[PBE0-D3(BJ)//ωB97X-D3(BJ)] Fe⁺ + F⁻ ion-pair channel in gas-phase electron–FeF collisions (remark: not checked against measurements; a ground state's spin is unsure): thermodynamic threshold (T = 0 K) = 9.20 eV
[CCSD(T)//ωB97X-D3(BJ)] the gas-phase dissociative electron attachment e⁻ + CoF(NH2) → CoF⁻ + NH2 (remark: not checked against measurements): thermodynamic threshold (T = 0 K) = 2.11 eV
[B2GP-PLYP-D3(BJ)//ωB97X-D3(BJ)] gas-phase dissociative electron attachment e⁻ + V(NEtMe) → V⁻ + NEtMe (remark: not checked against measurements): thermodynamic threshold (T = 0 K) = 2.45 eV
[PBE0-D3(BJ)//ωB97X-D3(BJ)] ionizing electron–P(CF3)3 collision producing P(CF3)2 + CF3⁺ + 2e in the gas phase (remark: not checked against measurements): thermodynamic threshold (T = 0 K) = 11.84 eV
[ωB97M-V//ωB97X-D3(BJ)] gas-phase dissociative electron attachment e⁻ + Ni(OMe)2 → Ni(OMe) + OCH3⁻ (remark: not checked against measurements): thermodynamic threshold (T = 0 K) = 2.11 eV
[ωB97M-V//ωB97X-D3(BJ)] reaction BF(NH2)(g) + e⁻ → BF⁺(g) + NH2⁻(g) + e⁻ (remark: not checked against measurements): thermodynamic threshold (T = 0 K) = 13.68 eV
[r2SCAN-D4//ωB97X-D3(BJ)] reaction YCl3(PH3)(g) + e⁻ → YCl3⁺(g) + PH3(g) + 2e⁻ (remark: not checked against measurements): thermodynamic threshold (T = 0 K) = 11.16 eV
[PBE0-D3(BJ)//ωB97X-D3(BJ)] loss of F⁻ from SiF2Br on gas-phase electron attachment to leave neutral SiFBr (remark: not checked against measurements): thermodynamic threshold (T = 0 K) = 1.38 eV
[r2SCAN-D4//ωB97X-D3(BJ)] gas-phase ion-pair formation e⁻ + Ru(CO)(NH3) → Ru(NH3)⁻ (as loosely held pieces) + CO⁺ + e⁻ (remark: not checked against measurements): thermodynamic threshold (T = 0 K) = 16.41 eV
[ωB97M-V//ωB97X-D3(BJ)] gas-phase dissociative electron attachment e⁻ + Si(NMe2)(OH) → Si(OH) + NMe2⁻ (remark: not checked against measurements): thermodynamic threshold (T = 0 K) = 3.58 eV
[B2GP-PLYP-D3(BJ)//ωB97X-D3(BJ)] gas-phase dissociative electron attachment e⁻ + Si(NHtBu)2 → Si(NHtBu) + NHtBu⁻ (remark: not checked against measurements): thermodynamic threshold (T = 0 K) = 3.22 eV
[ωB97M-V//ωB97X-D3(BJ)] the gas-phase dissociative ionization e⁻ + TiF(OH)2 → Ti(OH)2 + F⁺ + 2 e⁻ (remark: not checked against measurements): thermodynamic threshold (T = 0 K) = 23.77 eV
[B2GP-PLYP-D3(BJ)//ωB97X-D3(BJ)] I⁺ fragment ion production via e⁻ + AlI3 → AlI2 + I⁺ + 2e⁻ in the gas phase (remark: not checked against measurements): thermodynamic threshold (T = 0 K) = 13.58 eV
[ωB97M-V//ωB97X-D3(BJ)] RhH⁺ + Cl + 2e⁻ channel in electron ionization of gaseous RhHCl (remark: not checked against measurements): thermodynamic threshold (T = 0 K) = 11.47 eV
[CCSD(T)//ωB97X-D3(BJ)] the gas-phase dissociative ionization e⁻ + iPrNH2 → CH3CH(CH2)NH2⁺ (rearranged) + H + 2 e⁻, parent molecule: isopropylamine: thermodynamic threshold (T = 0 K) = 9.14 eV
[r2SCAN-D4//ωB97X-D3(BJ)] dissociative electron capture by TiF to give Ti + F⁻ in the gas phase (remark: not checked against measurements; a ground state's spin is unsure): thermodynamic threshold (T = 0 K) = 3.28 eV